Computed values

Compound, Space group, Case, Theory, Remark, ¹¹⁵In hyperfine A-tensor eigenvalue with the smallest absolute value [MHz], ¹¹⁵In A-tensor principal component (middle in magnitude) [MHz], ¹¹⁵In HFC tensor principal value of greatest magnitude [MHz]
bixbyite In2O3, Ia-3, "Ge on In's site next to Mg on In's site, charge +1, spin 1/2, on the In site with 6 O at a mean 2.18 Å and the In site with 6 O at a mean 2.19 Å, about C1 symmetry, nucleus: In with 6 O at 2.11 to 2.29 Å, 2.29 Å from the atom with the most spin", HSE06, "a lower, rearranged state exists; the isotropic part lacks core polarization", -60.2, -61.7, -68.0